Q: What does DFT (r2SCAN) give for Ti3SnO8 in P2/m, no. 10?
A: The theoretical E_gap is 2.26 eV.

Q: What does hybrid DFT (HSE06) give for HoBi(AsO4)2 in I-4m2, no. 119?
A: The ρ_calc is 6.65 g/cm³ and the energy above the lowest-energy combination of other phases is 15 meV/atom.

Task: estimate the DD-RSH-CAM result for Ca3Al3N5 in P-1, no. 2.
Answer: theoretical minimum direct energy gap less the fundamental gap with the dielectric-dependent range-separated hybrid DD-RSH-CAM 0.16 eV

Q: What does DFT (r2SCAN) give for FeCo5(111) surface in Cmmm, no. 65?
A: The surface formation energy is 2.70 J/m2.